Formula & Space group & System & experiment & Functional & Result \\
\hline
ScGaAl₂N₄ & P3m1 & - & - & DFT (PBEsol) & lowest optical-branch frequency at the BZ center (negative for an imaginary mode) 96.72 cm⁻¹; mean high-frequency relative permittivity 5.630; long-wavelength refractive index n∞ averaged over polarisation directions 2.373; extraordinary minus ordinary refractive index -0.006 \\
ScAlN₂ & P4/mmm & - & - & PET-MAD-S 1.6 (machine-learned potential) & lowest optical-branch frequency at the BZ center (negative for an imaginary mode) 171.3 cm⁻¹ \\
wurtzite GaN & - & (112̄0) biaxial strain, ε∥ = +3%, ε⊥ = 0 & - & MACE-MPA-0+D3(BJ) (machine-learned potential) & lowest optical-branch frequency at the BZ center (negative for an imaginary mode) 136.5 cm⁻¹ \\
Mo₂RuCo & P4/mmm & - & - & DFT (PBEsol) & lowest optical-branch frequency at the BZ center (negative for an imaginary mode) 143.8 cm⁻¹ \\
rock-salt AgCl & Fm-3m & +0.8% biaxial strain in the (111) plane & - & r2SCAN meta-GGA & lowest optical-branch frequency at the BZ center (negative for an imaginary mode) 113.7 cm⁻¹ \\
In₂S₃ & Cc & - & - & DFT (PBE) & lowest optical-branch frequency at the BZ center (negative for an imaginary mode) 35.54 cm⁻¹ \\
TaRuCoNi & F-43m & - & - & PET-OMat-S (machine-learned potential) & lowest optical-branch frequency at the BZ center (negative for an imaginary mode) 147.8 cm⁻¹ \\
BaSrTiSnO6 & Pmm2 & - & - & DFT-LDA & lowest optical-branch frequency at the BZ center (negative for an imaginary mode) 71.39 cm⁻¹ \\
ScNbN₂O & Cmmm & uniaxial strain ε = -1% along [010] & - & DFT (PBE) & lowest optical-branch frequency at the BZ center (negative for an imaginary mode) 66.09 cm⁻¹; mean high-frequency relative permittivity 6.601; long-wavelength refractive index n∞ averaged over polarisation directions 2.569 \\
HfWO₅ & Pmn2₁ & - & - & MACE-MPA-0 (machine-learned potential) & lowest optical-branch frequency at the BZ center (negative for an imaginary mode) 35.25 cm⁻¹ \\
AuCdSb & F4̄3m & - & - & DFT (PBEsol) & lowest optical-branch frequency at the BZ center (negative for an imaginary mode) 101.0 cm⁻¹ \\
Al₄SeS₃ & P3m1 & - & - & PET-OMat-S+D3(BJ) (machine-learned potential) & lowest optical-branch frequency at the BZ center (negative for an imaginary mode) -34.77 cm⁻¹ \\
HfF₂I₂ & Cmmm & - & - & PBE+D3(BJ) & lowest optical-branch frequency at the BZ center (negative for an imaginary mode) 37.63 cm⁻¹ \\
Mg4Zn3O7 & R-3m & - & - & SevenNet-l3i5 (machine-learned potential) & lowest optical-branch frequency at the BZ center (negative for an imaginary mode) 67.35 cm⁻¹ \\
cubic Ag2O & Pn-3m & - & - & DFT (PBEsol) & lowest optical-branch frequency at the BZ center (negative for an imaginary mode) 41.55 cm⁻¹ \\
fluorite-type ScH2 & Fm-3m & - & - & SevenNet-l3i5 (machine-learned potential) & lowest optical-branch frequency at the BZ center (negative for an imaginary mode) 1272 cm⁻¹ \\
3R-MoSSe & R3m & - & - & PBE+D3(BJ) & lowest optical-branch frequency at the BZ center (negative for an imaginary mode) 206.1 cm⁻¹; mean high-frequency relative permittivity 14.09; long-wavelength refractive index n∞ averaged over polarisation directions 3.753 \\
CuBeN & P2₁/c & - & - & PET-MAD-S 1.6 (machine-learned potential) & lowest optical-branch frequency at the BZ center (negative for an imaginary mode) 79.31 cm⁻¹ \\
LaSc₆AlN₈ & Pmm2 & - & - & MACE-MPA-0 (machine-learned potential) & lowest optical-branch frequency at the BZ center (negative for an imaginary mode) -225.9 cm⁻¹ \\
Cr₃Nb₂WN₆ & Cmmm & - & - & PET-OMat-S (machine-learned potential) & lowest optical-branch frequency at the BZ center (negative for an imaginary mode) -141.5 cm⁻¹ \\
rutile ZnF2 & P42/mnm & - & refractive index = 1.497 (rutile, single crystal) & DFT (PBEsol) & lowest optical-branch frequency at the BZ center (negative for an imaginary mode) 57.97 cm⁻¹; mean high-frequency relative permittivity 2.582; long-wavelength refractive index n∞ averaged over polarisation directions 1.607; extraordinary minus ordinary refractive index 0.031 \\
Ge₇Si & Amm2 & sheared by +6.75% between the [001] and [100] axes & - & r2SCAN meta-GGA & lowest optical-branch frequency at the BZ center (negative for an imaginary mode) 62.62 cm⁻¹ \\
ThTi₂O₆ & C2/c & uniaxial strain ε = -0.5% along [010] & - & DFT (PBEsol) & lowest optical-branch frequency at the BZ center (negative for an imaginary mode) 82.89 cm⁻¹; mean high-frequency relative permittivity 5.777; long-wavelength refractive index n∞ averaged over polarisation directions 2.404 \\
P & - & nanosheet, uniaxial strain of +1.6% parallel to the shortest primitive vector & - & PET-OMat-S (machine-learned potential) & lowest optical-branch frequency at the BZ center (negative for an imaginary mode) 126.6 cm⁻¹ \\